NiCp(NO) adsorbed on Si-terminated NiSi2(111) precovered with 5.2 I per nm², 1.15 nm² cell | rev-vdW-DF2 (remark: an adsorbed state may be short-lived) | shortest Ni–Si bond length between adsorbate and surface: 2.34 Å | shortest bond from adsorbate Ni to surface Ni: 2.59 Å | shortest C–Si bond length between adsorbate and surface: 1.98 Å | shortest N–Si bond length between adsorbate and surface: 1.89 Å | longest Ni–C bond in the adsorbed species: 2.15 Å | length of the longest C-C bond within the adsorbed species: 1.51 Å